Computed values

BaThN<sub>2</sub> (P6<sub>3</sub>/mmc)
functional: DFT-r2SCAN
mean atoms-in-molecules (AIM) charge on Ba: 1.31 e
mean atoms-in-molecules (AIM) charge on Th: 2.35 e
mean atoms-in-molecules (AIM) charge on N: -1.83 e

Hf<sub>2</sub>IrB<sub>2</sub> (P4/mbm)
functional: DFT-r2SCAN
mean atoms-in-molecules (AIM) charge on Hf: 1.73 e
mean atoms-in-molecules (AIM) charge on Ir: -1.30 e
mean atoms-in-molecules (AIM) charge on B: -1.08 e